Simulation summary

## PtCoFe6 [P4/mmm]
PET-OMat-S (machine-learned potential) results
Hill-averaged shear modulus G_H: 71.77 GPa
polycrystalline Young's modulus (Hill): 188.1 GPa
stiffness matrix element C11: 281.1 GPa
stiffness matrix element C12: 68.20 GPa
stiffness matrix element C13: 143.2 GPa
stiffness matrix element C33: 217.4 GPa

## MnFeCo [P3m1]
MACE-MPA-0 (machine-learned potential) results
Hill-averaged shear modulus G_H: 80.25 GPa
polycrystalline Young's modulus (Hill): 198.1 GPa
stiffness matrix element C11: 250.5 GPa
stiffness matrix element C12: 59.62 GPa
stiffness matrix element C13: 42.63 GPa
stiffness matrix element C33: 332.6 GPa

## Hf4NbN5 [I4/mmm]
PET-MAD-S 1.6 (machine-learned potential) results
Hill-averaged shear modulus G_H: 106.0 GPa
polycrystalline Young's modulus (Hill): 275.8 GPa
stiffness matrix element C11: 396.4 GPa
stiffness matrix element C12: 213.9 GPa
stiffness matrix element C13: 97.72 GPa
stiffness matrix element C33: 473.5 GPa

## Hf2GeSiTe2 [P-4m2]
PET-MAD-S 1.6 (machine-learned potential) results
remark: doubtful: it relaxed to a cell whose proportions differ from the given one's by over 8%
Hill-averaged shear modulus G_H: 34.00 GPa
polycrystalline Young's modulus (Hill): 78.99 GPa
stiffness matrix element C11: 159.8 GPa
stiffness matrix element C12: 39.32 GPa
stiffness matrix element C13: 15.42 GPa
stiffness matrix element C33: 24.93 GPa

## CuGaAl [Pmmm]
PET-OMAD-S (machine-learned potential) results
Hill-averaged shear modulus G_H: 35.78 GPa
polycrystalline Young's modulus (Hill): 94.47 GPa
ν (Hill average): 0.320
polycrystalline P-wave velocity: 4.926 km/s
polycrystalline transverse sound velocity: 2.533 km/s
Debye characteristic temperature from elastic data: 335.8 K

## ordered Cd0.5Zn0.5Se [P3m1]
PBE+D3 results
Hill-averaged shear modulus G_H: 18.83 GPa
polycrystalline Young's modulus (Hill): 50.70 GPa
stiffness matrix element C11: 79.58 GPa
stiffness matrix element C12: 43.71 GPa
stiffness matrix element C13: 36.76 GPa

## zinc-blende ZnS [F-43m]
GGA-PBE results
Hill-averaged shear modulus G_H: 32.92 GPa
polycrystalline Young's modulus (Hill): 85.10 GPa
stiffness matrix element C11: 95.30 GPa
stiffness matrix element C12: 54.96 GPa
stiffness matrix element C44: 45.71 GPa
measured: shear modulus = 31.5 GPa (cubic), Young's modulus = 74.5 GPa (zinc blende), C11 = 102 GPa (sphalerite, single crystal, 298 K), C12 = 66.64 GPa (cubic, single crystal, 77 K, constant E), C44 = 45 GPa (cubic, single crystal, 298 K, adiabatic)

## Sn4PbSe5 [I4/mmm]
GGA-PBE results
Hill-averaged shear modulus G_H: 29.51 GPa
polycrystalline Young's modulus (Hill): 73.58 GPa
stiffness matrix element C11: 85.94 GPa
stiffness matrix element C12: 47.74 GPa
stiffness matrix element C13: 11.49 GPa
stiffness matrix element C33: 122.3 GPa